Simulation summary

SrYCuFeO5 in P4/nmm, tetragonal / r2SCAN+U / density 5.65 g/cm³ / energy above competing phases 26 meV/atom
PdCrTe2 in P-3m1 / r²SCAN / density 7.78 g/cm³ / energy above competing phases 91 meV/atom / cohesive energy 3.38 eV/atom / states at Fermi level 0.48 per eV per atom
Cr5Ge in P42/mmc / r²SCAN / density 7.72 g/cm³ / energy above competing phases 197 meV/atom / cohesive energy 3.36 eV/atom / states at Fermi level 0.81 per eV per atom
Nb2HgZn2Al2Si2 in Amm2, orthorhombic / r²SCAN / density 7.05 g/cm³ / energy above competing phases 79 meV/atom / cohesive energy 3.92 eV/atom / states at Fermi level 0.25 per eV per atom
NiPd2O5 in P-1 / r2SCAN+U / density 6.74 g/cm³ / energy above competing phases 40 meV/atom
copper(II) oxide in P42/mmc, tetragonal / r²SCAN / density 6.14 g/cm³ / energy above competing phases 9 meV/atom / cohesive energy 4.11 eV/atom [experiment: CuO (C2/c): density = 6.45 g/cm³ (298 K), cohesive energy = 744.8 kJ/mol, or 3.86 eV per atom (standard enthalpy of atomisation at 298 K)]
ordered ZnTe0.5S0.5 in Pca21, orthorhombic / r2SCAN+rVV10 / density 5.16 g/cm³ / energy above competing phases 37 meV/atom / cohesive energy 2.95 eV/atom
Sc3FeCo2 in P4/mmm / r²SCAN / density 5.29 g/cm³ / cohesive energy 4.53 eV/atom / states at Fermi level 0.604 per eV per atom
CaAu3BiF2 in P4mm / r²SCAN / density 11.18 g/cm³ / energy above competing phases 219 meV/atom / cohesive energy 3.95 eV/atom / states at Fermi level 0.27 per eV per atom
Cr(BF4)F in C2/c / r2SCAN+U / density 2.73 g/cm³ / energy above competing phases -4 meV/atom
HfMoRu in Pnma / r²SCAN / density 11.72 g/cm³ / energy above competing phases 438 meV/atom / cohesive energy 6.23 eV/atom / states at Fermi level 0.81 per eV per atom
Lu2Zn2O5 in C2/m, monoclinic / r²SCAN / density 7.67 g/cm³ / energy above competing phases 129 meV/atom / cohesive energy 5.61 eV/atom
Sr3Sc3Sb4 in P21/m / r²SCAN / density 4.67 g/cm³ / energy above competing phases 78 meV/atom / cohesive energy 3.82 eV/atom / states at Fermi level 0.30 per eV per atom
Be6SiC4 in P-4m2, tetragonal / r²SCAN / density 2.66 g/cm³ / energy above competing phases 49 meV/atom / cohesive energy 5.51 eV/atom
ErH2(BH4) in I4/mmm, tetragonal / r2SCAN+rVV10 / density 4.35 g/cm³ / energy above competing phases 215 meV/atom
pyrochlore Mn2In2O7 / r2SCAN+U / density 6.50 g/cm³ / energy above competing phases -26 meV/atom
Zn2ZrGeN4 in Cm, monoclinic / r²SCAN / density 6.14 g/cm³ / energy above competing phases 34 meV/atom / cohesive energy 4.65 eV/atom
ScTa6Ge in P4/nmm, tetragonal / r²SCAN / density 13.64 g/cm³ / energy above competing phases 91 meV/atom / cohesive energy 7.12 eV/atom / states at Fermi level 0.87 per eV per atom
Sc2In2N3 in P-3m1, trigonal / r²SCAN / density 5.65 g/cm³ / energy above competing phases 391 meV/atom / cohesive energy 4.77 eV/atom / states at Fermi level 0.16 per eV per atom
Cs4Na2Cu5AlF24 in P-1, triclinic / r2SCAN+U / density 4.21 g/cm³ / energy above competing phases -26 meV/atom
Zn3CoTaN4 in P21/c / r²SCAN / density 7.09 g/cm³ / energy above competing phases 140 meV/atom / cohesive energy 4.36 eV/atom
Ba2Al2Se5 in C2/c, monoclinic / r²SCAN / density 4.34 g/cm³ / energy above competing phases 24 meV/atom / cohesive energy 4.35 eV/atom
MnGaSi in Fdd2, orthorhombic / r²SCAN / density 6.58 g/cm³ / cohesive energy 3.66 eV/atom
PtAu2MoO6 in Pbcm, orthorhombic / r²SCAN / density 8.79 g/cm³ / energy above competing phases 79 meV/atom / cohesive energy 4.48 eV/atom
Ti3B2 in C2/m, monoclinic / r²SCAN / density 4.58 g/cm³ / energy above competing phases 8 meV/atom / cohesive energy 5.99 eV/atom / states at Fermi level 0.48 per eV per atom
Be5SiC2N2 in Pmmn, orthorhombic / r²SCAN / density 2.70 g/cm³ / energy above competing phases 198 meV/atom / cohesive energy 5.40 eV/atom
La3Th9Sb13Te3 in R3, rhombohedral / r2SCAN+rVV10 / density 8.70 g/cm³ / energy above competing phases 27 meV/atom / cohesive energy 5.28 eV/atom
ZrNiCu2 in C2/m, monoclinic / r²SCAN / density 8.39 g/cm³ / energy above competing phases 66 meV/atom / cohesive energy 4.74 eV/atom / states at Fermi level 0.49 per eV per atom
Lu2MgZrN4 in I4/mmm, tetragonal / r²SCAN / density 8.70 g/cm³ / cohesive energy 6.22 eV/atom
Th2BTe in R-3m, rhombohedral / r2SCAN+rVV10 / density 9.40 g/cm³ / energy above competing phases -5 meV/atom / cohesive energy 6.23 eV/atom / states at Fermi level 0.54 per eV per atom
ScGaO2 in R3m / r²SCAN / density 4.11 g/cm³ / energy above competing phases 376 meV/atom / cohesive energy 5.61 eV/atom
CuTiO2(TeO3) in P-1, triclinic / r2SCAN+rVV10 / density 4.98 g/cm³ / energy above competing phases 79 meV/atom / cohesive energy 5.04 eV/atom